Calculated properties

| formula | system | theory | remark | packing density with the lowest energy per molecule (out of 3.58, 4.09 and 4.77) [molecules/nm²] |
|---|---|---|---|---|
| bare Mo(110) substrate | ordered monolayer of the carboxylic acid C13H26O2 (R-COOH → RCOO* + ½ H2, R = dodecyl) | rev-vdW-DF2 | this kind of calculation missed its lab check; at one density or more, a carboxylate has bent over, and binds through its carbon too | 3.58 |